COH(ads) → OH(ads) + C(ads) on Al-terminated NiAl(100) by RPBE//rev-vdW-DF2 (remark: not checked against measurements) -> ΔE_rxn (species adsorbed separately) -2.30 eV
the reaction SiH3Cl* → SiH3* + Cl* on Si-terminated Mo3Si(110) precovered with 17.7 F per nm², 1.35 nm² cell by rev-vdW-DF2 (remark: not checked against measurements; the surface itself rearranges; the layer rearranges into a higher form than its reference, and a lower one may exist) -> ΔE_rxn (species adsorbed separately) 2.46 eV
reaction Ti(N(CH3)2)3(Cp)* → Ti(CH3NCH2)(N(CH3)2)2(Cp)* + H* on Si/Ti-terminated C54-TiSi2(131) (axes a < b < c) by r²SCAN+rVV10//rev-vdW-DF2 (remark: this method puts whole depositions too far uphill; an adsorbate's ring lies on the surface, and has nearly left its metal; a bond is so stretched that an adsorbate may be little more than its pieces) -> ΔE_rxn (species adsorbed separately) -0.50 eV
reaction Mo((CH3)3CNH)((CH3)3CN)N* + H* → Mo((CH3)3CN)N* + (CH3)3CNH2* on Mo/N-terminated β-Mo2N(001) by optB88-vdW//rev-vdW-DF2 (remark: this method puts whole depositions too far uphill; the program warned about an electronic state) -> ΔE_rxn (species adsorbed separately) 0.81 eV
the reaction cyclo[CH(SiH)CHCHCHCH]* → (Cp)* + SiH* on Si-terminated Mo5Si3(110) by r²SCAN+rVV10//rev-vdW-DF2 (remark: not checked against measurements) -> ΔE_rxn (species adsorbed separately) 0.31 eV
bare amorphous HfO2, etch step F2(g) → 2 F (together on 1 Hf), with the surface's Hf-O and O-O formed, and O-Hf parted (F2 breaking its F-F bond), 1.19 nm² cell by RPBE//r²SCAN+rVV10 (remark: not checked against measurements; one patch of a glass that a learned potential made; other bonds change too) -> energy of the product relative to the separated reactants -3.01 eV
CH3C(O)2CHC(CH2)O* + O* → CH3C(O)2CC(CH2)O* + OH* on Mo(111) by RPBE//rev-vdW-DF2 (remark: not checked against measurements) -> ΔE_rxn (species adsorbed separately) 0.48 eV
otherwise H-covered 4H-SiC(11-20), reaction C2H2(g) → C2H2* (addition to dangling bonds; one C atom bonds to each site) at two top atoms that face each other across a trough (bare Si and bare C), 1.07 nm² cell by HSE06-D3(BJ)//r²SCAN+rVV10 (remark: not checked against measurements) -> E(product) − E(separated reactants) -5.11 eV